First-principles data

Formula; System; Theory; Remark; Log10 of the rate constant of molecular desorption in s⁻¹ (150 °C)
amorphous SiO2 with 4.1 OH per nm²; "bis(ethylcyclopentadienyl)ruthenium adsorbed on a full inhibitor layer of hexamethyldisilazane (bound by SiMe3(NHSiMe3) + H* → SiC3H9* + SiC3H11N; 2.8 per nm²), 1.45 nm² cell"; transition-state theory on r2SCAN+rVV10; "not checked against measurements; one patch of a glass that a learned potential made; the slab has a lower form; with estimated vibrations"; 12.3